DFT results

FrYTe2 (P6_3/mmc) was studied in LDA, where its harmonic average of the effective mass of holes over crystal directions equals 0.392 m_e, its GH equals 18.15 GPa, its VRH-averaged elastic modulus E equals 45.97 GPa, its c11 equals 49.93 GPa and its c12 equals 20.66 GPa.
K3HCl2 (P-3m1) (uniaxial strain ε = +0.75% along [11-20]) was studied in HSE06, where its theoretical band gap equals 4.65 eV.
Within PBEsol+DMFT, MoCo2 (Cmcm) (at a pressure of 15 GPa) is found to have a largest local d moment surviving at long times in the paramagnet of 0.232 μB, a largest instantaneous d-shell magnetic moment of 1.746 μB and a quasiparticle mass enhancement 1/Z of 1.440.
In3GaSe3S (Cm) was studied in HSE06+D3(BJ), where its cell volume per atom equals 26.3 Å³/atom.
CsRb2KH4 (Cmmm) was studied in GGA-PBEsol, where its me* equals 0.48 m_e.
Within LDA, Ni6SnSb (P-6m2) is found to have an E_form of -0.22 eV/atom.
Within r²SCAN, Sc3ZnAl2 (P4/mmm) (-3% biaxial strain parallel to (110)) is found to have an out-of-plane strain normal to (110) of 1.238 %.
Within GGA-PBEsol, ScBiSbInO6 (R3) (at a pressure of 6 GPa) (remark: without LO-TO splitting) is found to have a top zone-centre optical mode of 667 cm⁻¹.